Calculated properties

Compound; Symmetry; Method; Product of resistivity and electron mean free path along the least favourable axis [×10⁻¹⁶ Ω m²]; Charge-current spin polarization Pj [%]
Sc2Co3Zn; R-3m; r²SCAN; 14.4; 49